Task: estimate the r2SCAN+SOC result for the (110) surface of Au2Cu8Ge [C2/m] (9.6 Å film).
Answer: surface formation energy 1.41 J/m2

Task: estimate the WC result for a (100)-oriented orthorhombic CaCuAl surface [Pnma, no. 62] (3.5 Å film) (remark: doubtful: it includes the strain energy of another functional's geometry).
Answer: surface formation energy 1.16 J/m2

Q: What does HSE06 give for a (001)-oriented tetragonal Co8Cu surface [I4/mmm, no. 139] (3.5 Å film) (remark: doubtful: it includes the strain energy of another functional's geometry)?
A: The surface formation energy is 1.67 J/m2.

When Au (Fm-3m) is measured, the mean surface energy is 1.39 J/m² (at melting point).
Q: What does r2SCAN+SOC give for a (311)-oriented bcc Au surface (12.2 Å film) (remark: doubtful: it includes the strain energy of another functional's geometry)?
A: The surface formation energy is 0.89 J/m2.

Q: What does HSEsol give for a (010)-oriented orthorhombic Mg2PtPd3 surface [Cmmm, no. 65] (18.2 Å film) (remark: doubtful: it includes the strain energy of another functional's geometry)?
A: The surface formation energy is 1.48 J/m2.

Q: What does PBEsol give for a (001)-oriented tetragonal BaAg4As2 surface [P42/mnm, no. 136] (8.6 Å film)?
A: The surface formation energy is 0.77 J/m2.

Task: estimate the PET-OMAD-S (machine-learned potential) result for a (001)-oriented monoclinic Ag2Zn8Ga surface [C2/m, no. 12] (19.0 Å film).
Answer: surface formation energy 1.10 J/m2

Task: estimate the HSE06 result for a (11-20)-oriented hexagonal Ag2PdSn surface [P-6m2, no. 187] (9.0 Å film) (remark: doubtful: it includes the strain energy of another functional's geometry).
Answer: surface formation energy 0.53 J/m2